Sc-Pt-Ga compound Sc4PtGa12 (Im-3m) by DFT (r2SCAN) => principal EFG component Vzz at the Sc site 2.45 ×10²¹ V/m², EFG asymmetry parameter η at the Sc site 0.00, magnitude of e²qQ/h at the Sc site 13.0 MHz, position of the highest-frequency peak in the scandium NQR spectrum 2.79 MHz, principal EFG component Vzz at the Pt site 0.00 ×10²¹ V/m²